the elementary step SiBrN(CH3)2(ad) → N(CH3)2(ad) + SiBr(ad) on HfSi(210) terminated by Si atoms (axis order b < c < a) was studied in harmonic transition-state theory on r²SCAN+rVV10//rev-vdW-DF2 (remark: the same calculation in rev-vdW-DF2 missed its lab check on barriers), where its decadic logarithm of the forward rate coefficient in s⁻¹ at 200 °C equals 2.9, its decadic logarithm of the forward rate coefficient in s⁻¹ at 300 °C equals 4.7, its decadic logarithm of the forward rate coefficient in s⁻¹ at 400 °C equals 6.1 and its common logarithm of the rate constant of the back reaction in s⁻¹ per site, at 300 °C and unit coverages equals 8.2.
Within harmonic transition-state theory on rev-vdW-DF2, the decomposition of SiH2I2* to SiH2I* + I* over silicon-terminated CoSi2(111) with preadsorbed chlorine (9.0 atoms/nm²) (slab area 1.12 × 10⁻¹⁴ cm² per cell) (remark: this method missed its lab check on clean surfaces' barriers; the surface itself rearranges; may include a further rebuilding of the surface; only an estimate, as no saddle converged) is found to have a decadic logarithm of the forward rate coefficient in s⁻¹ at 200 °C of -14.9, a decadic logarithm of the forward rate coefficient in s⁻¹ at 300 °C of -9.9, a decadic logarithm of the forward rate coefficient in s⁻¹ at 400 °C of -6.4 and a log10(sr) at 300 °C, with sr the reactive sticking coefficient without blocking by the layer of -23.8.
*CH3C(CH3)NCCH2 decomposition to *CH3CCH3 + *CH2CN over the Ni/Si-terminated (010) facet of NiSi (lattice constants b < a < c) was studied in harmonic transition-state theory on r²SCAN+rVV10//rev-vdW-DF2 (remark: the same calculation in rev-vdW-DF2 missed its lab check on barriers), where its decadic logarithm of the forward rate coefficient in s⁻¹ at 200 °C equals 0.7, its decadic logarithm of the forward rate coefficient in s⁻¹ at 300 °C equals 3.0, its decadic logarithm of the forward rate coefficient in s⁻¹ at 400 °C equals 4.6 and its common logarithm of the rate constant of the back reaction in s⁻¹ per site, at 300 °C and unit coverages equals 0.0.
Within harmonic transition-state theory on r²SCAN+rVV10//rev-vdW-DF2, the surface reaction Si3H8(ad) → SiH3SiHSiH3(ad) + H(ad) on the Si termination of C54-TiSi2(111) in the presence of 5.9 preadsorbed I atoms per nm² (slab area 1.36 × 10⁻¹⁴ cm² per cell) (remark: the same calculation in rev-vdW-DF2 missed its lab check on clean surfaces' barriers; it may split as it lands; the layer has a lower arrangement that the search missed) is found to have a decadic logarithm of the forward rate coefficient in s⁻¹ at 200 °C of -1.4, a decadic logarithm of the forward rate coefficient in s⁻¹ at 300 °C of 0.8 and a decadic logarithm of the forward rate coefficient in s⁻¹ at 400 °C of 2.4.
Within harmonic transition-state theory on rev-vdW-DF2, the reaction AlI3* → AlI2* + I* on Al-terminated γ-TiAl(110) precovered with 8.8 Cl per nm² (1.37 nm² cell) (remark: this method missed its lab check on clean surfaces' barriers; the surface itself rearranges; the layer rearranges into a higher form than its reference, and a lower one may exist; the layer has a lower arrangement that the search missed; the search may have missed a lower arrangement of the layer; may include a further rebuilding of the surface; the layer is metastable; may be too fast, as any rise to the separated fragments isn't counted) is found to have a decadic logarithm of the forward rate coefficient in s⁻¹ at 200 °C of 6.2, a decadic logarithm of the forward rate coefficient in s⁻¹ at 300 °C of 7.3 and a decadic logarithm of the forward rate coefficient in s⁻¹ at 400 °C of 8.1.
the reaction Sc(Me-amd)3* → Sc(CH3NC(CH3)NCH2)(Me-amd)2* + H* on Al/Sc-terminated Al3Sc(111) precovered with 10.3 Sc per nm² (2.03 nm² cell, Me-amd: N,N'-dimethylacetamidinate) was studied in harmonic transition-state theory on rev-vdW-DF2 (remark: this method missed its lab check on clean surfaces' barriers; the surface itself rearranges; the barrier may be too high, as the path starts above the reactants' lowest state; may be too fast, as any rise to the separated fragments isn't counted), where its decadic logarithm of the forward rate coefficient in s⁻¹ at 200 °C equals 7.5, its decadic logarithm of the forward rate coefficient in s⁻¹ at 300 °C equals 8.4 and its decadic logarithm of the forward rate coefficient in s⁻¹ at 400 °C equals 9.0.
Within harmonic transition-state theory on r²SCAN+rVV10//rev-vdW-DF2, SiH4* → SiH3* + H* on acac-precovered Mo(321) (1.8 acac/nm²) (1.67 nm² cell, acac: acetylacetonate) (remark: the same calculation in rev-vdW-DF2 missed its lab check on clean surfaces' barriers; an adsorbed state may be short-lived; it may split as it lands; the layer has a lower arrangement that the search missed) is found to have a decadic logarithm of the forward rate coefficient in s⁻¹ at 200 °C of 12.4, a decadic logarithm of the forward rate coefficient in s⁻¹ at 300 °C of 12.5 and a decadic logarithm of the forward rate coefficient in s⁻¹ at 400 °C of 12.6.
Within harmonic transition-state theory on RPBE//rev-vdW-DF2, the reaction Si2Cl6* → SiCl2SiCl3* + Cl* on Si-terminated tetragonal MoSi2(112) precovered with 3.2 N(CH3)2 per nm² (1.24 nm² cell) (remark: the barrier may be too low, as DFT didn't follow the whole path; may be too fast, as any rise to the separated fragments isn't counted; the reactant is unbound in this method, so this means little) is found to have a decadic logarithm of the forward rate coefficient in s⁻¹ at 200 °C of 2.6, a decadic logarithm of the forward rate coefficient in s⁻¹ at 300 °C of 4.5 and a decadic logarithm of the forward rate coefficient in s⁻¹ at 400 °C of 5.8.
the reaction H2* → 2 H* on Si-terminated NiSi2(111) precovered with 7.8 H per nm² (slab area 1.15 × 10⁻¹⁴ cm² per cell) was studied in harmonic transition-state theory on optB88-vdW//rev-vdW-DF2 (remark: the same calculation in rev-vdW-DF2 missed its lab check on clean surfaces' barriers; DFT didn't follow the whole path), where its decadic logarithm of the forward rate coefficient in s⁻¹ at 200 °C equals -2.3, its decadic logarithm of the forward rate coefficient in s⁻¹ at 300 °C equals -0.3, its decadic logarithm of the forward rate coefficient in s⁻¹ at 400 °C equals 1.2, its common logarithm of the rate constant of the back reaction in s⁻¹ per site, at 300 °C and unit coverages equals 5.9 and its log10(sr) at 300 °C, with sr the reactive sticking coefficient without blocking by the layer equals -11.7.
the surface step Ir(CH2CHCH2)3* + O* → Ir(CH2CHCH2)2(CH2CHCH)* + OH* on the (100) face of iridium was studied in harmonic transition-state theory on r²SCAN+rVV10//rev-vdW-DF2 (remark: the same calculation in rev-vdW-DF2 missed its lab check on barriers; a lower path, on which other bonds change too, may exist), where its log10(kf/s⁻¹) at 200 °C, per site at unit coverages equals 11.1, its log10(kf/s⁻¹) at 300 °C, per site at unit coverages equals 11.4, its log10(kf/s⁻¹) at 400 °C, per site at unit coverages equals 11.7 and its common logarithm of the rate constant of the back reaction in s⁻¹ per site, at 300 °C and unit coverages equals -24.4.
the reaction RhCl(CO)2* → Rh(CO)2* + Cl* on Al/Rh-terminated RhAl(110) precovered with 4.0 C2H5 per nm² (1.01 nm² cell) was studied in harmonic transition-state theory on optB88-vdW//rev-vdW-DF2 (remark: the same calculation in rev-vdW-DF2 missed its lab check on clean surfaces' barriers; may be too fast, as any rise to the separated fragments isn't counted), where its decadic logarithm of the forward rate coefficient in s⁻¹ at 200 °C equals 12.5, its decadic logarithm of the forward rate coefficient in s⁻¹ at 300 °C equals 12.5, its decadic logarithm of the forward rate coefficient in s⁻¹ at 400 °C equals 12.6 and its log10(sr) at 300 °C, with sr the reactive sticking coefficient without blocking by the layer equals 0.0.
Within harmonic transition-state theory on rev-vdW-DF2, the reaction acac* → CH3C(O)CHC(CH2)O* + H* on Al/Cu-terminated θ-CuAl2(101) (acac: acetylacetonate) (remark: this method missed its lab check on barriers) is found to have a decadic logarithm of the forward rate coefficient in s⁻¹ at 200 °C of 2.7, a decadic logarithm of the forward rate coefficient in s⁻¹ at 300 °C of 4.3, a decadic logarithm of the forward rate coefficient in s⁻¹ at 400 °C of 5.5 and a common logarithm of the rate constant of the back reaction in s⁻¹ per site, at 300 °C and unit coverages of 5.8.
Within harmonic transition-state theory on optB88-vdW//rev-vdW-DF2, the reaction N2H4* → NH2NH* + H* on Pt(111) (remark: the same calculation in rev-vdW-DF2 missed its lab check on barriers) is found to have a decadic logarithm of the forward rate coefficient in s⁻¹ at 200 °C of 4.3, a decadic logarithm of the forward rate coefficient in s⁻¹ at 300 °C of 5.6, a decadic logarithm of the forward rate coefficient in s⁻¹ at 400 °C of 6.5, a common logarithm of the rate constant of the back reaction in s⁻¹ per site, at 300 °C and unit coverages of 6.7 and a log10 of the reactive uptake coefficient per gas-surface collision at T = 300 °C of 0.0.
the reaction cyclo[C(CH2CH3)CH(O)CHCHCH]* → (EtCp)* + O* on Rh(100) was studied in harmonic transition-state theory on optB88-vdW//rev-vdW-DF2 (remark: the same calculation in rev-vdW-DF2 missed its lab check on barriers), where its decadic logarithm of the forward rate coefficient in s⁻¹ at 200 °C equals 6.6, its decadic logarithm of the forward rate coefficient in s⁻¹ at 300 °C equals 7.8, its decadic logarithm of the forward rate coefficient in s⁻¹ at 400 °C equals 8.7 and its common logarithm of the rate constant of the back reaction in s⁻¹ per site, at 300 °C and unit coverages equals -0.6.
the reaction N2H4* → 2 NH2* on Ru(0001) precovered with 1.3 dmbd per nm² (1.59 nm² cell, dmbd: 2,3-dimethylbutadiene) was studied in harmonic transition-state theory on optB88-vdW//rev-vdW-DF2 (remark: the same calculation in rev-vdW-DF2 missed its lab check on clean surfaces' barriers), where its decadic logarithm of the forward rate coefficient in s⁻¹ at 200 °C equals 9.5, its decadic logarithm of the forward rate coefficient in s⁻¹ at 300 °C equals 10.2, its decadic logarithm of the forward rate coefficient in s⁻¹ at 400 °C equals 10.6 and its common logarithm of the rate constant of the back reaction in s⁻¹ per site, at 300 °C and unit coverages equals -6.6.
the bond scission of adsorbed CH3CH2I that gives CH2CH2I* and H* on cobalt (0001) was studied in harmonic transition-state theory on rev-vdW-DF2 (remark: this method missed its lab check on barriers; the path may rise further; only an estimate, as no saddle converged; a reactant or product has no intact minimum; further bonds break past the saddle), where its decadic logarithm of the forward rate coefficient in s⁻¹ at 200 °C equals 9.7, its decadic logarithm of the forward rate coefficient in s⁻¹ at 300 °C equals 10.1, its decadic logarithm of the forward rate coefficient in s⁻¹ at 400 °C equals 10.4 and its log10 of the reactive uptake coefficient per gas-surface collision at T = 300 °C equals 0.0.
the Al3Ta(110) surface reaction AlI3* → AlI2* + I* (Al-terminated slab, 17.2 at./nm² of preadsorbed Al) (slab area 1.4 × 10⁻¹⁴ cm² per cell) was studied in harmonic transition-state theory on RPBE//rev-vdW-DF2 (remark: may be too fast, as any rise to the separated fragments isn't counted), where its decadic logarithm of the forward rate coefficient in s⁻¹ at 200 °C equals 12.2, its decadic logarithm of the forward rate coefficient in s⁻¹ at 300 °C equals 12.2, its decadic logarithm of the forward rate coefficient in s⁻¹ at 400 °C equals 12.3 and its log10 of the reactive uptake coefficient per gas-surface collision at T = 300 °C equals -0.8.
the AlF dissociation step on Al-terminated Ni2Al3(10-11) (AlF(a) → Al(a) + F(a)) was studied in harmonic transition-state theory on r²SCAN+rVV10//rev-vdW-DF2 (remark: the same calculation in rev-vdW-DF2 missed its lab check on barriers), where its decadic logarithm of the forward rate coefficient in s⁻¹ at 200 °C equals 5.0, its decadic logarithm of the forward rate coefficient in s⁻¹ at 300 °C equals 6.3, its decadic logarithm of the forward rate coefficient in s⁻¹ at 400 °C equals 7.2, its common logarithm of the rate constant of the back reaction in s⁻¹ per site, at 300 °C and unit coverages equals 4.4 and its log10 of the reactive uptake coefficient per gas-surface collision at T = 300 °C equals 0.0.
Within harmonic transition-state theory on optB88-vdW//rev-vdW-DF2, the reaction CH2OH* → HCHO* + H* on Si-terminated ZrSi2(021) (axes c < a < b) (remark: the same calculation in rev-vdW-DF2 missed its lab check on barriers) is found to have a decadic logarithm of the forward rate coefficient in s⁻¹ at 200 °C of 6.7, a decadic logarithm of the forward rate coefficient in s⁻¹ at 300 °C of 7.8, a decadic logarithm of the forward rate coefficient in s⁻¹ at 400 °C of 8.6 and a common logarithm of the rate constant of the back reaction in s⁻¹ per site, at 300 °C and unit coverages of 2.8.
bond scission in SiF4* giving SiF3* + F* on Si-terminated tetragonal WSi2(112) after adsorption of an additional 14.5 Si atoms nm⁻² (slab area 1.24 × 10⁻¹⁴ cm² per cell) was studied in harmonic transition-state theory on RPBE//rev-vdW-DF2 (remark: an adsorbed state may be short-lived; the barrier may be far too high, as the path may not begin at the reactant's lowest pose; the search may have missed a lower arrangement of the layer; DFT didn't follow the whole path), where its decadic logarithm of the forward rate coefficient in s⁻¹ at 200 °C equals 0.9, its decadic logarithm of the forward rate coefficient in s⁻¹ at 300 °C equals 2.8 and its decadic logarithm of the forward rate coefficient in s⁻¹ at 400 °C equals 4.1.
Within harmonic transition-state theory on RPBE//rev-vdW-DF2, the dissociation AlH(CH3)2* → Al(CH3)2* + H* on the mixed Al/Ni-terminated NiAl(110) surface precovered with 2.4 dmap per nm² (1.64 nm² cell, dmap: 1-dimethylamino-2-propoxide) (remark: the layer rearranges into a higher form than its reference, and a lower one may exist; an adsorbed state may be short-lived; the layer has a lower arrangement that the search missed; only an estimate, as no saddle converged) is found to have a decadic logarithm of the forward rate coefficient in s⁻¹ at 200 °C of 11.8, a decadic logarithm of the forward rate coefficient in s⁻¹ at 300 °C of 11.9 and a decadic logarithm of the forward rate coefficient in s⁻¹ at 400 °C of 11.9.
Within harmonic transition-state theory on RPBE//rev-vdW-DF2, the reaction Ni(CH2CHCH2)2* → Ni(CH2CHCH2)(CH2CCH2)* + H* on Ni-terminated δ-Ni2Si(100) (axes b < a < c) precovered with 2.9 N(CH3)2 per nm² (1.05 nm² cell) (remark: the layer rearranges into a higher form than its reference, and a lower one may exist; an adsorbed state may be short-lived; may be too fast, as any rise to the separated fragments isn't counted; the reactant is unbound in this method, so this means little) is found to have a decadic logarithm of the forward rate coefficient in s⁻¹ at 200 °C of 4.4, a decadic logarithm of the forward rate coefficient in s⁻¹ at 300 °C of 6.0 and a decadic logarithm of the forward rate coefficient in s⁻¹ at 400 °C of 7.1.
Within harmonic transition-state theory on optB88-vdW//rev-vdW-DF2, the reaction Al(CH3CH(CH2)CH3)2* + ZrF4* → Al(CH3CH(CH2)CH3)2F* + ZrF3* on Al-terminated D023-ZrAl3(110) (remark: the same calculation in rev-vdW-DF2 missed its lab check on barriers; the saddle has no imaginary mode on a rigid slab) is found to have a log10(kf/s⁻¹) at 200 °C, per site at unit coverages of 4.3, a log10(kf/s⁻¹) at 300 °C, per site at unit coverages of 5.9, a log10(kf/s⁻¹) at 400 °C, per site at unit coverages of 7.1 and a common logarithm of the rate constant of the back reaction in s⁻¹ per site, at 300 °C and unit coverages of 10.3.
Within harmonic transition-state theory on rev-vdW-DF2, the reaction Mo(cyclo[CCHCHCHCH])* → Mo* + cyclo[CCHCHCHCH]* on Mo/N-terminated β-Mo2N(001) (remark: this method missed its lab check on barriers; DFT didn't follow the whole path) is found to have a decadic logarithm of the forward rate coefficient in s⁻¹ at 200 °C of -2.6, a decadic logarithm of the forward rate coefficient in s⁻¹ at 300 °C of 0.3, a decadic logarithm of the forward rate coefficient in s⁻¹ at 400 °C of 2.3 and a common logarithm of the rate constant of the back reaction in s⁻¹ per site, at 300 °C and unit coverages of 4.6.
Within harmonic transition-state theory on optB88-vdW//rev-vdW-DF2, the reaction CH2CC* → CHCC* + H* on Al/Ru-terminated RuAl(110) (remark: the same calculation in rev-vdW-DF2 missed its lab check on barriers) is found to have a decadic logarithm of the forward rate coefficient in s⁻¹ at 200 °C of 8.1, a decadic logarithm of the forward rate coefficient in s⁻¹ at 300 °C of 8.9, a decadic logarithm of the forward rate coefficient in s⁻¹ at 400 °C of 9.5 and a common logarithm of the rate constant of the back reaction in s⁻¹ per site, at 300 °C and unit coverages of 7.2.
the reaction ScI* → Sc* + I* on Sc/Si-terminated ScSi(010) (axes c < a < b) was studied in harmonic transition-state theory on r²SCAN+rVV10//rev-vdW-DF2 (remark: the same calculation in rev-vdW-DF2 missed its lab check on barriers), where its decadic logarithm of the forward rate coefficient in s⁻¹ at 200 °C equals 4.5, its decadic logarithm of the forward rate coefficient in s⁻¹ at 300 °C equals 5.8, its decadic logarithm of the forward rate coefficient in s⁻¹ at 400 °C equals 6.8 and its common logarithm of the rate constant of the back reaction in s⁻¹ per site, at 300 °C and unit coverages equals 10.3.
Within harmonic transition-state theory on r²SCAN+rVV10//rev-vdW-DF2, the reaction Pt(CH2CHCH2)2* → Pt(CH2CHCH2)* + CH2CHCH2* on Si-terminated PtSi(011) (axes b < a < c) precovered with 2.5 H per nm² (slab area 1.58 × 10⁻¹⁴ cm² per cell) (remark: the same calculation in rev-vdW-DF2 missed its lab check on clean surfaces' barriers; the saddle is mainly another motion than the bond's breaking; may be too fast, as any rise to the separated fragments isn't counted) is found to have a decadic logarithm of the forward rate coefficient in s⁻¹ at 200 °C of 8.8, a decadic logarithm of the forward rate coefficient in s⁻¹ at 300 °C of 9.6, a decadic logarithm of the forward rate coefficient in s⁻¹ at 400 °C of 10.3 and a log10(sr) at 300 °C, with sr the reactive sticking coefficient without blocking by the layer of 0.0.
I loss from adsorbed AlI3 to give AlI2* and I* on the Al/Co termination of CoAl(110) after preadsorption of 6.6 CO/nm² (slab area 0.91 × 10⁻¹⁴ cm² per cell) was studied in harmonic transition-state theory on r²SCAN+rVV10//rev-vdW-DF2 (remark: the same calculation in rev-vdW-DF2 missed its lab check on clean surfaces' barriers; the saddle has no imaginary mode on a rigid slab; the layer rearranges into a higher form than its reference, and a lower one may exist; the slab's lower magnetic state isn't used; may be too fast, as any rise to the separated fragments isn't counted), where its decadic logarithm of the forward rate coefficient in s⁻¹ at 200 °C equals 6.8, its decadic logarithm of the forward rate coefficient in s⁻¹ at 300 °C equals 7.7, its decadic logarithm of the forward rate coefficient in s⁻¹ at 400 °C equals 8.3 and its log10(sr) at 300 °C, with sr the reactive sticking coefficient without blocking by the layer equals 0.0.
Within harmonic transition-state theory on r²SCAN+rVV10//rev-vdW-DF2, the surface step TiCl4* + Al* → TiCl3* + AlCl* on the Al-terminated Al3Ti(110) surface carrying 17.1 preadsorbed Al per nm² (slab area 1.4 × 10⁻¹⁴ cm² per cell) (remark: the same calculation in rev-vdW-DF2 missed its lab check on clean surfaces' barriers; includes a transfer of charge that depends on the cell, and is probably overstated; the surface itself rearranges; the layer rearranges into a higher form than its reference, and a lower one may exist; the path may rise further; only an estimate, as no saddle converged; may be too fast, as any rise to the separated fragments isn't counted) is found to have a log10(kf/s⁻¹) at 200 °C, per site at unit coverages of 11.7, a log10(kf/s⁻¹) at 300 °C, per site at unit coverages of 11.8 and a log10(kf/s⁻¹) at 400 °C, per site at unit coverages of 11.9.
Within harmonic transition-state theory on optB88-vdW//rev-vdW-DF2, the surface step WF6* + Zn* → WF5* + ZnF* on the (110) face of tungsten (remark: the same calculation in rev-vdW-DF2 missed its lab check on barriers; an adsorbed state has a lower form, perhaps behind a barrier; only an estimate, as no saddle converged; further bonds break past the saddle) is found to have a log10(kf/s⁻¹) at 200 °C, per site at unit coverages of 10.1, a log10(kf/s⁻¹) at 300 °C, per site at unit coverages of 10.4 and a log10(kf/s⁻¹) at 400 °C, per site at unit coverages of 10.5.